Calculated properties

LDA predicts that yuanjiangite (AuSn) has a net magnetic moment of 0.00 μB per atom.

r2SCAN predicts that Ti3GaN in Cmcm has a density of 5.57 g/cm³, an energy above competing phases of -63 meV/atom, a cohesive energy of 5.50 eV/atom and a states at Fermi level of 0.56 per eV per atom.

r2SCAN+rVV10 gives TlGaSe3 in P21/c a volume of 28.4 Å³ per atom.

r2SCAN predicts that the (11-1) surface of Ge(TeO3)2 in P21/c has a surface energy of 0.70 J/m².